r²SCAN ΔSCF on r²SCAN+rVV10 geometries gives a surface Ir atom (bonded to 9 Ir, and to Ir of the adsorbate; level with the adsorbate-free surface's top heavy atom; one of 2 alike) beside intact adsorbed (1,3-cyclohexadiene)(methylcyclopentadienyl)iridium on bare Ir(111) (coverage 0.98 per nm²) (remark: its lab check passed, but had no case like this; partly dissociated, with a bond stretched by over 18%) a core-level Ir 4f7/2 binding energy (from the Fermi level, calibrated to one measured line) of 60.41 eV, a core-level Ir 4f7/2 binding-energy shift (relative to the substrate's own line) of -0.40 eV, an initial-state part of the Ir 4f7/2 shift (relative to the substrate's own line) of -0.41 eV and a final-state (screening) part of the Ir 4f7/2 shift (relative to the substrate's own line) of 0.01 eV.